Calculated properties

r2SCAN+rVV10 predicts that cubic RbCl (110) on monoclinic Y₂SiO₅ (201̄), coincidence cell 2 has an interfacial work of separation of 0.702 J/m^2, a minimum atom–atom distance between film and substrate of 2.67 angstrom and an interface dipole of -0.419 eV.